DFT results

Calculations on a (0001) film of Al (about 7 Å thick, with Co for the outermost Al) with PBE yield a calculated band gap of 0.0 eV.
With PBEsol, we obtain for Ge1 La1 Pt2 Si1(100) (space group P4/nmm, no. 129) (6.5 Å film) a calculated band gap of 0.0 eV.
Calculations on SnSi5 (space group P21/m) with GW (G0W0@PBE) yield a calculated band gap of 0.7 eV.
Calculations on a 2D slab of Br2 Pt1 Sb2 Zr1 (space group Pm, no. 6) (1 layer) with r²SCAN+rVV10 yield a calculated band gap of 0.0 eV.